Crystal & Theory & Work of separation W$_{sep}$ [J m-2] & Shortest interfacial contact distance [Å] & Interface dipole barrier [eV] \\
\hline
tetragonal AlInP$_2$(112) [zincblende (110)] on top of cubic MgAl$_2$O$_4$(110) & r2SCAN+rVV10 & 1.45 & 1.80 & 1.16 \\